## BiSnHg2Cs3 in P21/m
r²SCAN results
D_calc: 5.74 g/cm³
decomposition energy ΔE_d (compound minus competing phases): 66 meV per atom
cohesive energy: 1.57 eV atom⁻¹

## In2Ag5La in Pm
r²SCAN results
calculated band-gap energy: 0.0 eV